Computed values

Ti(N(CH3)2)3 adsorbed on Si-terminated TiSi(210) (axes b < c < a) / rev-vdW-DF2 / total net Bader charge summed over the adsorbate atoms: 0.00 e / adsorbate-induced work function change, one adsorbate per 1.95 nm²: -0.87 eV / highest unscaled harmonic adsorbate frequency ω<sub>max</sub>: 3031 1/cm